Formula & Symmetry & Functional & Static dielectric constant \\
\hline
KBrO$_4$ & Pnma & HSE06 hybrid DFT & 7.2 \\